Calculated properties

Q: What does GGA-PBEsol give for Zr4PtIn3 (P4/mmm)?
A: The formation energy is -0.53 eV per atom.

Task: estimate the r²SCAN result for a 2D sheet of SnWSeS3 (remark: doubtful).
Answer: work function 5.65 eV

Task: estimate the GGA-PBEsol result for Hf3IrCoSi4 (Cm, no. 8).
Answer: volume 15.4 Å³ per atom

Task: estimate the r²SCAN result for SnCd2La5 (I4/mcm, no. 140) (-2.4% biaxial strain in the (001) plane).
Answer: lattice constant a 8.608 Å, lattice constant c 13.75 Å, density 6.766 g/cm³, mean distance to the nearest neighbour 3.263 Å, shortest distance from La to its first shell of neighbours 3.281 Å and longest distance from La to its first shell of neighbours 3.457 Å

Task: estimate the HSE result for Sn4Au2Ni (R-3m, no. 166) (remark: doubtful: it includes the strain energy of another functional's geometry).
Answer: formation energy -0.11 eV per atom

Q: What does HSE03 give for Ni3PtS6 (R3, no. 146)?
A: The density of states within about 0.4 eV of the Fermi level is 0.476 states/eV per atom.

Q: What does MS-B86bl give for HgAuTa4C2 (P-6m2, no. 187)?
A: The formation energy is -0.43 eV per atom.

Task: estimate the HSE06+D3(BJ) result for C26H26S2 (P-1, no. 2) (at 3 GPa) (remark: doubtful: the cell isn't fully relaxed).
Answer: electron effective mass 2.22 electron masses